Simulation summary

Calculations on W_Nb (3-fold site) in Nb3C2I (P-3m1) (x_W = 8.33%) with LDA yield a density of states within about 0.4 eV of the Fermi energy of 0.503 states/eV per atom.
With PBEsol, we obtain for indite (FeIn2S4) a density of states within about 0.4 eV of the Fermi energy of 0.389 states/eV per atom, a spin polarization near the Fermi level of -96.21 % and a largest atomic spin magnetic moment of 3.156 Bohr magnetons.
With PBE, we obtain for Sn_Ge in simple cubic Ge (substituted fraction x = 1/32) a density of states within about 0.4 eV of the Fermi energy of 0.482 states/eV per atom.
Calculations on Mn_Ni in fcc Ni (x_Mn = 12.5%) with PBE yield a density of states within about 0.4 eV of the Fermi energy of 1.224 states/eV per atom, a spin polarization near the Fermi level of -40.88 %, a total spin magnetic moment of the cell of 7.624 Bohr magnetons and a largest atomic spin magnetic moment of 3.088 Bohr magnetons.
With rev-vdW-DF2, we obtain for NbSeTe (P3m1) a density of states within about 0.4 eV of the Fermi energy of 0.778 states/eV per atom.
With PBE, we obtain for HfTiN2 (P-6m2) a density of states within about 0.4 eV of the Fermi energy of 0.290 states/eV per atom.
With PBEsol, we obtain for Ti substituting for Zr in ZrWC (P3m1) (1 in 9) a density of states within about 0.4 eV of the Fermi energy of 0.568 states/eV per atom.
Calculations on As substituting for Si in Ti3Co3GeSi2 (P-62m) (25% As) with r2SCAN yield a density of states within about 0.4 eV of the Fermi energy of 0.663 states/eV per atom.
With r2SCAN+SOC, we obtain for ordered Ta0.5Nb0.5SiC2 (P3m1) a density of states within about 0.4 eV of the Fermi energy of 0.348 states/eV per atom.
With PBEsol, we obtain for Mo substituting for Ti (site 1 of 2) in HfTiSi3Ge (Cm) (1 in 4) a density of states within about 0.4 eV of the Fermi energy of 0.380 states/eV per atom.
Calculations on LiPdGa2 (Fm-3m) with PBE yield a density of states within about 0.4 eV of the Fermi energy of 0.233 states/eV per atom.
Calculations on Ti_Hf^0 in ordered Ti0.5Hf0.5WSi2 (Pmm2) (32-atom supercell) with revPBE yield a density of states within about 0.4 eV of the Fermi energy of 0.486 states/eV per atom.